{"compound": "Y6AgGe2", "space_group": "P-62m", "method": "r2SCAN", "resistivity × MFP, worst axis [×10⁻¹⁶ Ω m²]": 89.5, "current spin polarization [%]": 32}
{"compound": "Li4AmAs2", "space_group": "R-3m", "method": "r2SCAN", "number of electrons in occupied 6d states per Am atom": 1.8, "number of electrons in occupied 5f states per Am atom": 6.8, "normalized first moment of the occupied Am 5f projected density of states about E_F [eV]": -0.48, "number of electrons in occupied 4s states per As atom": 1.5, "normalized first moment of the occupied As 4s projected density of states about E_F [eV]": -10.80, "number of electrons in occupied 4p states per As atom": 4.4}
{"compound": "Sr10O(PO4)6", "space_group": "P3", "method": "r2SCAN", "effective hole mass parallel to the ab plane [m_e]": 24}
{"compound": "ZrW4O12", "space_group": "I4/mmm", "method": "r²SCAN+U", "number of electrons in occupied 4d states per Zr atom": 1.7, "mean energy of the filled zirconium 4d states measured from the valence band edge [eV]": -5.29, "number of electrons in occupied 5d states per W atom": 3.2, "mean energy of the filled tungsten 5d states measured from the valence band edge [eV]": -5.14, "number of electrons in occupied 2p states per O atom": 4.9, "mean energy of the filled oxygen 2p states measured from the valence band edge [eV]": -4.56}